At the PBEsol level, GaAl₃N₄ (P3m1) (at 20 GPa) shows a cell volume per atom of 9.8 Å³/atom. At the HSE06 level, LiN₃ (lithium azide) (R3̄m) shows a cell volume per atom of 11.2 Å³/atom. At the HSE06 level, Si4GeSn3 (Pmm2) shows a calculated Eg^dir of 0.502 eV, a GH of 45.73 GPa, a Hill-averaged Young's modulus of 112.3 GPa, a Hill-averaged Poisson ratio of 0.228, a calculated Vickers hardness (empirical relation) of 6.905 GPa and a polycrystalline longitudinal sound velocity of 5.419 km/s. At the r2SCAN level, Al₂BAs₃ (I4̄m2) (-1.5% biaxial strain parallel to (001)) (remark: without LO-TO splitting) shows a maximum zone-center phonon frequency (no LO-TO splitting) of 600 cm^-1. According to r2SCAN, Ga6N5As (P31m) (remark: without LO-TO splitting) has a maximum zone-center phonon frequency (no LO-TO splitting) of 656 cm^-1. At the Stillinger-Weber (force field) level, Zn₂SSe (P3m1) shows a cell volume per atom of 21.4 Å³/atom. At the HSE06 level, Gd₃GaO₆ (R3) shows an enthalpy of formation of -3.04 eV atom⁻¹. According to r²SCAN+SOC, Ca₂La₂Ir (P4/mmm) has a cell volume per atom of 37.1 Å³/atom. According to r²SCAN+D3(BJ), BaInCu₂ (R3m) has a near-Fermi-level density of states (DOS, window half-width ≈ 0.2 eV) of 0.515 states/eV per atom and an avg. Fermi velocity vF of 5.030 10⁵ m/s. According to DD-PBE0, Sc₄GaN₅ (Immm) has a calculated Eg^dir of 1.563 eV. At the MS-B86bl level, CdPdAu6 (I4/mmm) (at 6 GPa) shows a near-Fermi-level density of states (DOS, window half-width ≈ 0.2 eV) of 0.301 states/eV per atom. According to r2SCAN, CsScO₂ (P6₃/mmc) has a C13 of 34.38 GPa, a C33 of 200.6 GPa, a C44 of 30.28 GPa, a Hill-averaged Poisson ratio of 0.273, a polycrystalline longitudinal sound velocity of 5.719 km/s and a polycrystalline transverse sound velocity of 3.195 km/s. At the PBEsol level, Nb₅Zn (P6̄2m) (remark: without LO-TO splitting) shows a maximum zone-center phonon frequency (no LO-TO splitting) of 232 cm^-1. At the PBEsol+SOC level, TiIr₃ (Pm3̄m) (using the TiNi₃ cell parameters) shows a near-Fermi-level density of states (DOS, window half-width ≈ 0.2 eV) of 0.469 states/eV per atom. According to r²SCAN+rVV10, Ga₄PAs₂Sb (I4̄) has a cell volume per atom of 23.2 Å³/atom. According to r²SCAN+rVV10+SOC, WHfS₃Se (P3m1) has a near-Fermi-level density of states (DOS, window half-width ≈ 0.2 eV) of 0.245 states/eV per atom. According to PET-OMat-S (machine-learned potential), Ga₃AlP₂Sb₂ (Amm2) has an enthalpy of formation of -0.24 eV atom⁻¹. At the HSE06 level, Na₂HgSiS₃Te (Cm) shows a lowest zone-center optical phonon frequency (negative if imaginary) of 37.12 cm^-1. At the r2SCAN level, Mg₄Nb₂O₉ (P6₃/m) (remark: doubtful) shows a harmonic mean of the directional hole effective masses of 1.976 m₀. At the r²SCAN+SOC level, HfPt₅Al₄ (P4/mmm) shows a near-Fermi-level density of states (DOS, window half-width ≈ 0.2 eV) of 0.401 states/eV per atom. At the PBEsol level, SrCu (R3̄m) (-3% [0001] uniaxial strain) shows a near-Fermi-level density of states (DOS, window half-width ≈ 0.2 eV) of 0.566 states/eV per atom, an avg. Fermi velocity vF of 4.686 10⁵ m/s, a strain-induced change in total energy of 2.867 meV per atom and a uniaxial stress σ (positive in tension) of -0.953 GPa. At the r2SCAN level, thortveitite (scandium pyrosilicate) (C2/m) (-2.4% biaxial strain parallel to (001)) shows a lowest zone-center optical phonon frequency (negative if imaginary) of 141.4 cm^-1, a direction-averaged optical dielectric constant of 3.337 and an isotropically averaged refractive index n(λ → ∞) of 1.827. Experiment gives unstrained Sc2Si2O7 (thortveitite, C2/m) a refractive index of 1.809 (single crystal, at 589 nm, greatest principal value). According to PBEsol, NaAuS2 (P4/mbm) has a C44 of -2.69 GPa. According to rVV10, MoOBr₂I₂ (C2/m) (remark: without LO-TO splitting) has a maximum zone-center phonon frequency (no LO-TO splitting) of 436 cm^-1.